gaseous Cr(C6H6)⁻, sextet, in loosely held pieces, anion of: (benzene)chromium
functional: r2SCAN-D4//ωB97X-D3(BJ)
electronic energy of the octet relative to the sextet: 0.49 eV